CCSD(T)//ωB97X-D3(BJ) run on gas-phase dissociative electron attachment e⁻ + V(OMe)3 → V(OMe)2 + OCH3⁻ (remark: not checked against measurements) finished: thermochemical threshold energy at 0 K = 2.01 eV